Formula	Case	Theory	Remark	Quadrupole coupling C_Q of ¹¹⁵In [MHz]
low-density a-InGaZnO4 model with ρ = 5.24 g·cm⁻³	In atom (bonded to 6 O at 2.07 to 2.39 Å), defect-free, quenched sample 6	r2SCAN with semicore states	such values missed their lab check, which had only other elements; a learned potential made the glass	242